| Formula | System | Functional | Remark | Result |
|---|---|---|---|---|
| clean InP(110) | reaction Sb2(g) → Sb2* (adsorption of a growth species), 1.47 nm² cell | ωB97M-V//r2SCAN+rVV10 | not checked against measurements; its electronic state is in doubt | energy of adsorption (negative when energetically favourable) -1.71 eV |
| atomic S on the Al-terminated Al3Ti(110) surface | 1.4 S atoms/nm², most stable site | rev-vdW-DF2 | this method missed its lab check on pure metals | adsorption energy of S relative to H2S(g) − H2(g) (negative = exothermic) -2.11 eV |
| one N2 molecule on free-standing graphene with an N_4V_2 defect (a divacancy whose 4 rim atoms are N) | - | HSE06-D3(BJ) on r2SCAN+rVV10 geometries | r2SCAN+rVV10 missed its lab check on the few such cases measured | ΔE_ads in the physisorption well (negative when bound) -0.161 eV |